DFT results

Calculations on BaOs4Sb12 (barium osmium antimonide) (space group Im-3) (at the r2SCAN equilibrium geometry) with HSE06 + Boltzmann transport with a constant mean free path (remark: the same calculation in r2SCAN missed its lab check) yield a 295 K Hall concentration (unsigned, from the mean Hall coefficient) of 0.863 ×10²² cm⁻³ and a Hall mobility per nm of mean free path at 295 K of 1.88 cm²/Vs.
With PBEsol + Boltzmann transport with a constant mean free path, we obtain for Mo3Sb7 (space group Im-3m) (r2SCAN structure) (remark: the same calculation in r2SCAN missed its lab check) a 295 K Hall concentration (unsigned, from the mean Hall coefficient) of 4.49 ×10²² cm⁻³ and a Hall mobility per nm of mean free path at 295 K of 0.609 cm²/Vs.
Calculations on Pt5CdAs (platinum cadmium arsenide) (space group P4/mmm) (at the r2SCAN equilibrium geometry) with LAK + Boltzmann transport with a constant mean free path (remark: the same calculation in r2SCAN missed its lab check) yield a 295 K Hall concentration (unsigned, from the mean Hall coefficient) of 1.17 ×10²² cm⁻³ and a Hall mobility per nm of mean free path at 295 K of 3.38 cm²/Vs.
Calculations on the Sc-Rh-In compound Sc5Rh2In4 (space group Pbam) (geometry optimized at the r²SCAN level, axis convention c < a < b) with r2SCAN + Boltzmann transport with a constant mean free path (remark: this method missed its lab check; the bands' parts of the mean Hall coefficient nearly cancel, so unequal scattering could change even its sign; so anisotropic that a polycrystal's value can lie far from the mean) yield a 295 K Hall concentration (unsigned, from the mean Hall coefficient) of 5.80 ×10²² cm⁻³ and a Hall mobility per nm of mean free path at 295 K of 0.474 cm²/Vs.